DFT results

1. MoN (molybdenum mononitride) (space group P31c, #159), Cu-for-Mo substitution (CuMo) (site 1 of 2), 1 out of 16: MACE-MPA-0 (machine-learned potential) energy of substitution 2.06 eV
2. Ir₂BaAs₂(101) surface (space group I4/mmm, #139), 15.4 Å thick film: HSEsol calculated Eg 0.00 eV
3. Al₃Zn₂(0001) surface (space group P3̄m1, #164), 11.5 Å thick film: DFT-HSE06 calculated Eg 0.00 eV
4. Cu₂Ca₃O₅ (space group Immm, #71): SevenNet-0 (machine-learned potential) lowest optical phonon frequency at Γ (imaginary shown as negative) 70.91 cm⁻¹
5. ordered Zr₀.₄Ti₀.₆N (space group Immm, #71): DFT-r2SCAN DOS within ~0.2 eV of EF 0.421 states/eV per atom
6. LaB₂C₆ (space group P6/mmm, #191): DFT-r2SCAN DOS within ~0.4 eV of EF 0.198 states/eV per atom
7. NiScMg(110) surface (space group P4/mmm, #123), 9.0 Å thick film: DFT (LDA) E_vac − EF 3.73 eV
8. V₂Nb (space group Fd3̄m, #227), neutral H at an interstitial site (Hᵢ), supercell of 24 atoms: DFT-r2SCAN displacement d_max of the most displaced host atom 0.060 angstrom
9. LaIrGe (space group P213): PET-MAD-S 1.6 (machine-learned potential) (remark: without LO-TO splitting) highest-frequency Γ mode without LO–TO splitting 252 cm⁻¹
10. braggite Pt₃PdS₄, Se-for-S substitution (SeS), 1 out of 16: r2SCAN+rVV10 calculated largest eigenvalue gap in the neighborhood of the Fermi level 0.467 eV, calculated HOMO-LUMO energy gap ΔEHL 0.467 eV
11. ordered Sn₀.₂₅Ge₀.₇₅(100) surface (space group C2, #5), 16.7 Å thick hydrogen-passivated film: DFT-r2SCAN distance between the slab's top and bottom atomic planes, not counting H 14.74 angstrom, smallest separation between two non-hydrogen atoms 2.437 angstrom
12. Al₈NiZr₂ (space group P4/mmm, #123), neutral Zr-on-Al antisite defect (ZrAl) (site 2 of 3), 44-atom supercell, referenced to the pure elements: DFT-PBEsol ΔEf 0.36 eV
13. AgCaBa₄(110) surface (space group P4/mmm, #123), 8.7 Å thick film: HISS (remark: doubtful: it includes the strain energy of another functional's geometry) surface energy 0.32 J/m2
14. MnK₂Cl₄Br₂(101) surface (space group I4/mmm, #139), 22.6 Å thick film: DFT-r2SCAN net magnetization 0.33 μB per atom
15. Ti₈C₃N₂ (space group C2/m, #12), Pb-for-Ti substitution (PbTi) (next to 3 C and 1 N), 1 out of 16: r2SCAN+rVV10+SOC DOS within ~0.4 eV of EF 0.513 states/eV per atom
16. W₃Nb₄(0001) surface (space group R3̄m, #166), 19.4 Å thick film: optB86b-vdW calculated Eg 0.00 eV